Computed values

Rh3Co (Pm-3m) by OFR2 => DOS within ~0.2 eV of E_F 1.318 states/eV per atom, average Fermi velocity 3.669 10⁵ m/s, spin polarisation near the Fermi level -10.31 %, largest on-site spin moment 1.926 μ_B
HgSe7TeZn7 (P3m1), -1% uniaxial strain along [0001] by PBE0 => calculated E_g (direct) 1.854 eV
BrCl2Li2Rb (Immm), +1.6% uniaxial strain along [010], other dimensions held by r²SCAN+rVV10 => calculated energy band gap 5.55 eV
Ag2HgSiS2Se2 (C2) by PET-MAD-S 1.6 (machine-learned potential) => Hill-averaged shear modulus G_H 13.05 GPa, Hill-averaged Young's modulus 35.80 GPa, Poisson's ratio (Voigt–Reuss–Hill average) 0.372, speed of sound (longitudinal, polycrystalline) 3.327 km/s, transverse acoustic velocity v_T in polycrystalline form 1.503 km/s, θ_D from elastic constants 175.0 K
Fe2Pt5Zn (I4/mmm) by DFT-LDA => DOS within ~0.2 eV of E_F 0.843 states/eV per atom, spin polarisation near the Fermi level 6.73 %, largest on-site spin moment 2.676 μ_B
C6H18Cl2N2Pd (C2/m) by HSE12s => calculated E_g (direct) 4.374 eV
C10H10Cl2CdN6O2 (P-1), at 2 GPa by r²SCAN+D3(BJ) => lowest optical phonon frequency at Γ (imaginary shown as negative) 29.66 cm^-1
INiO6Rb (P312) by TASK => lowest photon energy hν with α ≥ 10 μm⁻¹ 2.007 eV, reflectance (589 nm) 26.87 %, refractive index n (λ = 589 nm) 2.930, absorption index k at 589 nm 0.762, refractive index n (λ = 193 nm) 1.080, absorption index k at 193 nm 0.498